We ran r²SCAN on PdY₂Ge (Amm2, No. 38) and found that its interband ε2 (3 eV) is 8.4 and its interband ε2 (5 eV) is 9.4.
When ScRhGe (Pnma) is calculated with r²SCAN, the interband ε2 (3 eV) is 14 and the interband ε2 (5 eV) is 9.2.
We ran r²SCAN on Sn₃Au₄AgBa₂ (P-4m2, No. 115) and found that its interband ε2 (3 eV) is 7.8 and its interband ε2 (5 eV) is 5.9.
When NiCoB₂ (Amm2, No. 38) is calculated with r²SCAN, the interband ε2 (0.5 eV) is 69, the interband ε2 (0.75 eV) is 37, the interband ε2 (1 eV) is 22, the interband ε2 (1.25 eV) is 20, the interband ε2 (1.5 eV) is 23 and the interband ε2 (2 eV) is 24.
We ran r²SCAN on AuPd₆Sc (P4/mmm, No. 123) and found that its interband ε2 (0.5 eV) is 71, its interband ε2 (0.75 eV) is 38, its interband ε2 (1 eV) is 43, its interband ε2 (1.25 eV) is 31, its interband ε2 (1.5 eV) is 22 and its interband ε2 (2 eV) is 18.
We ran r²SCAN on CaY2Cu9 (R-3m) and found that its interband ε2 (0.5 eV) is 122, its interband ε2 (0.75 eV) is 73, its interband ε2 (1 eV) is 43, its interband ε2 (1.25 eV) is 29, its interband ε2 (1.5 eV) is 20 and its interband ε2 (2 eV) is 13.
We ran r²SCAN on alpha-PbO₂ and found that its interband ε2 (3 eV) is 3.3 and its interband ε2 (5 eV) is 5.2.
When V₂B (I4/mcm, No. 140) is calculated with r²SCAN, the interband ε2 (3 eV) is 21 and the interband ε2 (5 eV) is 14.
We ran r²SCAN on LuRhSn (P-62m) and found that its interband ε2 (0.5 eV) is 48, its interband ε2 (0.75 eV) is 26, its interband ε2 (1 eV) is 15, its interband ε2 (1.25 eV) is 16, its interband ε2 (1.5 eV) is 17 and its interband ε2 (2 eV) is 12.
We ran r²SCAN on Pa2ZnSi3 (P-6m2) and found that its interband ε2 (3 eV) is 18 and its interband ε2 (5 eV) is 12.
We ran r²SCAN on Hf2Cu2Sn (Cmmm) and found that its interband ε2 (3 eV) is 14 and its interband ε2 (5 eV) is 9.2.
We ran r²SCAN on Ba2Au3Ga (Pmm2) and found that its interband ε2 (3 eV) is 5.0 and its interband ε2 (5 eV) is 6.5.
When ZnAu₄Cu₄ (I4/mmm, No. 139) is calculated with r²SCAN, the interband ε2 (0.5 eV) is 124, the interband ε2 (0.75 eV) is 46, the interband ε2 (1 eV) is 17, the interband ε2 (1.25 eV) is 9.4, the interband ε2 (1.5 eV) is 5.8 and the interband ε2 (2 eV) is 5.1.
When CaPd3Sb (Imma) is calculated with r²SCAN, the interband ε2 (0.5 eV) is 30, the interband ε2 (0.75 eV) is 27, the interband ε2 (1 eV) is 29, the interband ε2 (1.25 eV) is 29, the interband ε2 (1.5 eV) is 30 and the interband ε2 (2 eV) is 18.
We ran r²SCAN on Ca2Ag4Zn3Ga (P-4m2) and found that its interband ε2 (0.5 eV) is 97, its interband ε2 (0.75 eV) is 55, its interband ε2 (1 eV) is 37, its interband ε2 (1.25 eV) is 29, its interband ε2 (1.5 eV) is 18 and its interband ε2 (2 eV) is 7.9.
We ran r²SCAN on Er6Ni2Ga (Immm) and found that its interband ε2 (3 eV) is 12 and its interband ε2 (5 eV) is 5.6.
When CaPdCuGa (R3m) is calculated with r²SCAN, the interband ε2 (3 eV) is 5.1 and the interband ε2 (5 eV) is 5.4.
When Ni7In2GaAs2 (C2/m) is calculated with r²SCAN, the interband ε2 (3 eV) is 12 and the interband ε2 (5 eV) is 7.5.
When Ga₇Ir₂Sc (I4/mmm, No. 139) is calculated with r²SCAN, the interband ε2 (0.5 eV) is 83, the interband ε2 (0.75 eV) is 40, the interband ε2 (1 eV) is 26, the interband ε2 (1.25 eV) is 18, the interband ε2 (1.5 eV) is 18 and the interband ε2 (2 eV) is 14.
When Al₃CuIrRhHf₃ (P-6, No. 174) is calculated with r²SCAN, the interband ε2 (3 eV) is 16 and the interband ε2 (5 eV) is 11.
When In₂Mg₂Ca (I4/mmm, No. 139) is calculated with r²SCAN, the interband ε2 (3 eV) is 13 and the interband ε2 (5 eV) is 3.4.
We ran r2SCAN+rVV10 on ZrMgSb₂ (Imm2, No. 44) and found that its interband ε2 (3 eV) is 12 and its interband ε2 (5 eV) is 10.
We ran r²SCAN on InWNb₁₄ (P4/mmm, No. 123) and found that its interband ε2 (0.5 eV) is 109, its interband ε2 (0.75 eV) is 74, its interband ε2 (1 eV) is 59, its interband ε2 (1.25 eV) is 40, its interband ε2 (1.5 eV) is 34 and its interband ε2 (2 eV) is 23.
We ran r²SCAN on AlZnAg₂ (P2/m, No. 10) and found that its interband ε2 (3 eV) is 10 and its interband ε2 (5 eV) is 3.5.